First-principles data

According to r²SCAN+U+rVV10, V2PbCl6 (P-31m, no. 162) has an energy of formation of -1.5 eV per atom. At the r²SCAN+rVV10 shifted to the HSE06 gap level, K2B2S5 (Pnma, no. 62) shows an onset of direct absorption at 1 per μm of 3.93 eV, a theoretical onset above band gap of 0.05 eV, an onset of direct absorption at 10 per μm of 4.21 eV, a direct absorption at 589 nm of 0.00 per μm and an efficiency of an ideal solar cell 0.5 μm thick by direct absorption of 0.1 %. According to r2SCAN, Ru-99 Mossbauer data on ZnRuSc2 (Fm-3m, no. 225) has an isomer shift against Ru metal (Ru) of 0.12 mm/s and a quadrupole coupling (Ru) of 0.00 mm/s. At the r²SCAN+rVV10 level, Ba2ScGeS5 (Cmc21) shows an electrons per atom (filled shells, S 3p) of 5.0 and a band centre from the Fermi level (filled shells, S 3p) of -3.67 eV. According to r²SCAN+U+rVV10, NiN6H12O4 (C2/m, no. 12) has a hole mass (along a) of 2.7 m_e and a hole mass (along b) of 7.6 m_e. At the r²SCAN+rVV10 level, ZrCs2I2Br4 (I4/mmm, no. 139) shows an electron mass (in the ab plane) of 2.2 m_e and an electron mass (along c) of 1.0 m_e. At the r2SCAN level, SrPd2Al10 (Cmcm) shows a reflectance (450 nm) of 69 %, a reflectance (550 nm) of 68 %, a reflectance (633 nm) of 70 % and a reflectance (650 nm) of 70 %. According to r2SCAN, USbAs (P4/nmm, no. 129) has an absorption of a small sphere in water (400 to 700 nm) of 15 μm²/μm³ and an absorption of a small sphere in water (700 to 1350 nm) of 4.7 μm²/μm³. At the r2SCAN level, TaPt9Ga2 (P4/mmm) shows a reflectance (450 nm) of 62 %, a reflectance (550 nm) of 61 %, a reflectance (633 nm) of 58 % and a reflectance (650 nm) of 58 %. According to r²SCAN+rVV10, C14H11CdClN4S (P-1, no. 2) has an electrons per atom (filled shells, H 1s) of 0.7, a band centre from the valence band top (filled shells, H 1s) of -6.19 eV, an electrons per atom (filled shells, S 3p) of 4.4, a band centre from the valence band top (filled shells, S 3p) of -2.57 eV, an electrons per atom (filled shells, Cl 3p) of 5.7 and a band centre from the valence band top (filled shells, Cl 3p) of -2.15 eV. At the r2SCAN level, ZnHgS2 (Pna21, no. 33) shows an electron mass (along c) of 0.12 m_e, an electron mass (along b) of 0.13 m_e and an electron mass (along a) of 0.14 m_e. At the r²SCAN+rVV10 level, C4H4N2O10V4Zn (Cmcm) shows an electrons per atom (filled shells, O 2p) of 4.8, a band centre from the valence band top (filled shells, O 2p) of -4.59 eV, an electrons per atom (filled shells, N 2p) of 3.2, a band centre from the valence band top (filled shells, N 2p) of -6.28 eV, an electrons per atom (filled shells, H 1s) of 0.6 and a band centre from the valence band top (filled shells, H 1s) of -7.76 eV. At the HSE06 level, UBaKO4 (I4mm, no. 107) shows a theoretical least direct gap of 3.70 eV. According to r2SCAN, PtPd2Ba8 (C2/m, no. 12) has a volume of 47 Å³ per atom. At the r2SCAN level, CaIrSiN (P4/nmm) shows a colour CIELAB (L*) of 69, a colour CIELAB (a*) of 0.00, a colour CIELAB (b*) of 18 and a colour CIELAB (C*) of 18. At the r2SCAN level, ZrNi2Sr2S5 (C2/m, no. 12) shows a bulk over shear modulus of 1.89, a longitudinal sound speed of 4.87 km/s, a transverse sound speed of 2.72 km/s, a mean sound speed of 3.02 km/s, a Debye temperature of 332 K and a minimum lattice thermal conductivity of 0.78 W/(m K).